Calculated properties

W3SnSe5Te3 (Pm) was studied in PBE+D3(BJ), where its V/N equals 23.1 Å^3/atom.
Ti3GeO8 (Cm) was studied in PET-OMat-S+D3(BJ) (machine-learned potential), where its V/N equals 11.4 Å^3/atom.